First-principles data

orthorhombic SeTe₂Zn₃ (space group No. 21), (001) biaxial strain, ε = +0.75% by DFT (PBEsol) → average volume per atom 23.5 Å3/atom
Ruddlesden-Popper Ba2ZrO4 (space group I4/mmm), +3% shear strain between [001] and [100] by DFT-LDA → elastic strain energy 2.223 meV atom⁻¹, shear stress 1.459 GPa
hexagonal AuNaSe (space group No. 194) by PET-MAD-S 1.6 (machine-learned potential) → Hill-averaged shear modulus GH 12.05 GPa, polycrystalline Young's modulus (Hill) 32.92 GPa, C11 101.4 GPa, C12 78.46 GPa, C13 14.31 GPa, C33 36.56 GPa
TaW3S3Se5 (space group P3m1) by HSE06+D3(BJ) → theoretical band-gap energy 0.00 eV
monoclinic CrSe₄Ta₂ (space group No. 12) by DFT (PBEsol) → E_f -0.67 eV/atom
V7Fe (space group I4/mmm) by MVS → theoretical band-gap energy 0.00 eV
monoclinic Mn₂Ti₇ (space group No. 12) by SevenNet-l3i5 (machine-learned potential) → Hill-averaged shear modulus GH 22.92 GPa, polycrystalline Young's modulus (Hill) 64.99 GPa, VRH Poisson's ratio 0.418, polycrystalline longitudinal elastic wave velocity vl 5.489 km s⁻¹, transverse elastic wave velocity in the polycrystal 2.061 km s⁻¹, θD from elastic constants 281.0 K
C7H6As2 (space group P21) by GW (G0W0@PBEsol) → theoretical smallest valence-to-conduction band gap at the same k-point 3.519 eV
monoclinic AlBCu₄Ga₂S₈ (space group No. 5), (001) biaxial strain, ε = -1.5% by hybrid DFT (HSE06) → average volume per atom 17.3 Å3/atom
rhombohedral Cu₄Fe₃ (space group No. 146), (10-10) biaxial strain, ε = +4.5% by DFT (PBEsol) → theoretical band-gap energy 0.00 eV
rhombohedral HgInPTe (space group No. 160) by PET-OMat-S (machine-learned potential) (remark: without LO-TO splitting) → maximum zone-center phonon frequency (no LO-TO splitting) 275 cm⁻¹
monoclinic HfS₈Sn₂Zr (space group No. 12) by DFT (r2SCAN) → average distance from the Zr site to its 6 nearest neighbors 2.585 angstrom
cubic AlBa₂BiO₆ (space group No. 225) by DFT (r2SCAN) → theoretical smallest valence-to-conduction band gap at the same k-point 0.184 eV
orthorhombic As₄BGa₄P (space group No. 44) by PET-MAD-S 1.6 (machine-learned potential) (remark: without LO-TO splitting) → maximum zone-center phonon frequency (no LO-TO splitting) 597 cm⁻¹
monoclinic BrFSn (space group No. 12) by rev-vdW-DF2 → ρ 4.575 g/cm^3, nearest-neighbor distance averaged over all atoms 2.454 angstrom, cell length a 10.76 angstrom, cell length b 4.061 angstrom, lattice parameter c 7.472 angstrom, lattice parameter β (conventional cell) 104.7 degrees
tetragonal KLaO₆Sn₂ (space group No. 123) by BLYP (remark: doubtful) → orientationally averaged effective hole mass (harmonic average) 2.157 mₑ
hexagonal Ba₂Cl₂PTl (space group No. 187), uniaxially strained by -1.5% along [1-100] by DFT (PBEsol) (remark: without LO-TO splitting) → maximum zone-center phonon frequency (no LO-TO splitting) 250 cm⁻¹
orthorhombic Cs₂PbTe₂ (space group No. 72), +2.4% (001) biaxial strain, out-of-plane dimension fixed by hybrid DFT (HSE06) → nearest-neighbor distance averaged over all atoms 3.498 angstrom, shortest center-to-vertex distance in the Te coordination polyhedron 3.171 angstrom, longest Te bond length in the first coordination shell 3.171 angstrom
trigonal AcLi₂NaP₂ (space group No. 164), uniaxially strained by +1.6% along [0001] by SCAN → median optical transition energy E_med 4.348 eV, elastic strain energy 1.433 meV atom⁻¹, σ_uniaxial (tensile > 0) 1.483 GPa
trigonal AgF₆Ru (space group No. 163) by SevenNet-0 (machine-learned potential) → B0 10 GPa
ilmenite-type NiO₃Ti, R-3-type order, 25% pairs of dissimilar atoms by mTASK → largest local magnetic moment (spin contribution) 1.724 Bohr magnetons; vs experiment: NiO3Ti (ilmenite, R-3): ordered moment 2.25 μB (for Ni)
tetragonal CsNa₂NbO₄ (space group No. 121) by DFT (PBEsol) → theoretical band-gap energy 3.91 eV
triclinic C₁₀H₂₄Cu₂N₄O₈ (space group No. 2) by LDA+U (remark: not the ground state) → largest local magnetic moment (spin contribution) 0.600 Bohr magnetons
hexagonal Ga₂La₃RuZn₃ (space group No. 189) by PET-OMat-S (machine-learned potential) → Hill-averaged shear modulus GH 21.23 GPa, polycrystalline Young's modulus (Hill) 56.21 GPa, C11 63.47 GPa, C12 40.51 GPa, C13 46.49 GPa, C33 101.6 GPa